disilicon dinitride oxide in Cmc2₁, point defect Hᵢ / r2SCAN with HSE06 band edges (remark: a lower state may be missing; such peaks were too low in GaN) / emission peak energy for radiative hole capture in charge state -1 1.32 eV
α-trisilicon tetranitride in P31c, point defect Al_Si, Wyckoff position 6c, coordinated by 4 N at an average distance of 1.73 Å / r2SCAN with HSE06 band edges + a polaron self-interaction correction (remark: such peaks were too low in GaN; this method missed its lab check on levels) / emission maximum assuming radiative electron capture by a center of charge 0 4.26 eV